According to r2SCAN meta-GGA, the H_i–Al_Si pair in beta-Si3N4 (charge-state-specific ground-state geometry) (remark: not checked against measurements) has a relaxation volume (charge 0) of 6.1 Å³, a slope of the formation energy with tensile biaxial strain in the (001) plane (charge 0) of -146 meV/%, a slope of the formation energy with tensile strain under uniaxial stress along [100] (charge 0, minimum over orientations) of -55 meV/% and a slope of the formation energy with tensile strain under uniaxial stress along [100] (charge 0, maximum over orientations) of -22 meV/%. At the LDA on r²SCAN+rVV10 geometries level, the short-circuited Rh/o-HfO2/Rh heterostructure (polar Pca2_1 phase, all layers (111)-oriented) (film: 6 cation layers, single domain, electrodes: FCC Rh strained to film, interfaces: abrupt, polarization reference: cubic fluorite) (remark: the same calculation in HSE06 missed its lab check) shows an electron barrier (interface that the polarization points away from) of 1.98 eV, an electron barrier (interface that the polarization points toward) of 2.06 eV, a hole barrier (interface that the polarization points away from) of 2.30 eV and a hole barrier (interface that the polarization points toward) of 2.22 eV.